Computed values

- ZnHgSe2 in P-4m2: DFT-HSE06 calculated band gap 0.88 eV
- SrFe2Sb2 in P-3m1, on the lattice of SrMn2Sb2: HSE12s (remark: doubtful: it relaxed to a cell whose proportions differ from the given one's by over 8%) density of states within about 0.2 eV of the Fermi level 0.262 states/eV per atom, spin polarisation near the Fermi level -38.79 %, largest spin moment on one atom 3.671 μB